Simulation summary

crystal  space group  case  method  remark  surface energy [J m⁻²]
Zr6PtPd  I4/mmm  (100) surface, 7.0 Å film  HSE06  doubtful: it includes the strain energy of another functional's geometry  1.70
In₃Ga₂P₅  #5  (100) surface, slab thickness = 4.5 Å  r2SCAN  -  1.17
CoNbGe₂  #129  (100) surface, slab thickness = 9.2 Å  PBEsol  -  2.06
Mg₃Y₃PtSi₂  #189  (101̄0) surface, slab thickness = 6.2 Å  PET-OMat-S (machine-learned potential)  -  1.22
CoNiSi2  P21  (001) surface, 4.4 Å film  PBEsol  -  1.60
MnNi₃  #166  (0001) surface, slab thickness = 16.2 Å  PBEsol  -  2.39
TiMn₂Sb  #225  (110) surface, slab thickness = 4.2 Å  BEEF-vdW  doubtful: it includes the strain energy of another functional's geometry  1.42
Zr₂Ru₃PdSi₃  #38  (010) surface, slab thickness = 5.4 Å  HSE12s  doubtful: it includes the strain energy of another functional's geometry  2.57
CdSnCl₆  #148  (101̄0) surface, slab thickness = 9.0 Å  r2SCAN  -  0.19
BaLaS₂F  #129  (100) surface, slab thickness = 4.2 Å  PET-MAD-S 1.6 (machine-learned potential)  -  0.60
Ba5Mg  C2/m  (100) surface, 6.8 Å film  MACE-MPA-0 (machine-learned potential)  -  0.21
TiAu₂  #139  (101) surface, slab thickness = 15.8 Å  HSE06  doubtful: it includes the strain energy of another functional's geometry  1.88
Pd₃S₂  #155  (101̄1) surface, slab thickness = 4.4 Å  PBEsol  -  0.73
CoNi₅  #123  (110) surface, slab thickness = 3.5 Å  PET-OMat-S (machine-learned potential)  -  2.38
KScO2  P63/mmc  (11-20) surface, 4.8 Å film  HSE12  doubtful: it includes the strain energy of another functional's geometry  1.20
HfNbMn₂  #123  (110) surface, slab thickness = 6.5 Å  LDA  doubtful: it includes the strain energy of another functional's geometry  2.85